First-principles data

GGA-PBE run on rhombohedral MnPd [No. 166] (remark: not the ground state) finished: N(E) within ~0.2 eV of E_F = 0.717 states/eV per atom, average Fermi velocity = 4.902 10⁵ m/s, spin polarization near E_F = -55.09 %, maximum local spin moment = 3.767 Bohr magnetons [lab value: MnPd (CuAuI type, P4/mmm): ordered moment 4.4 μB (for Mn, 298 K, neutron diffraction)]
vdW-DF2 run on ZrMoS4 [P-6m2] (remark: doubtful) finished: N(E) within ~0.2 eV of E_F = 0.171 states/eV per atom
GGA-PBEsol run on Ru [Fm-3m] finished: N(E) within ~0.2 eV of E_F = 1.051 states/eV per atom, average Fermi velocity = 6.939 10⁵ m/s, modulus of rigidity (Hill average) = 200.2 GPa, VRH-averaged elastic modulus E = 501.6 GPa, C11 = 515.1 GPa, C12 = 249.7 GPa [lab value: Ru (P63/mmc): shear modulus 172.6 GPa, Young's modulus 412 GPa]
r2SCAN meta-GGA run on monoclinic Pd₃IrPt₂Ge₃ [No. 6], +1.5% isotropic strain within the (010) plane finished: N(E) within ~0.2 eV of E_F = 0.324 states/eV per atom, direction-averaged in-plane stress σ_ip (positive for tension) = 2.549 GPa